crystal	system	functional	remark	Et − Ev (+2/+1), Si [eV]	trap depth below the Si conduction band, +2/+1 transition [eV]	+2/+1 trap level above the valence band edge of amorphous SiO2 [eV]	conduction band minimum of amorphous SiO2 minus the (+2/+1) charge transition level [eV]
silicon monovacancy near the interface of SiO2 with the (110) face of silicon	1.0 Å inside Si, measured from interface 1, 1 O + 3 Si bonded	hybrid DFT (HSE06)	one site in one model; one charge is only metastable; includes a wider rearrangement of the stack; not converged with the cell's size; this method missed its lab check	-0.11	1.23	3.43	4.05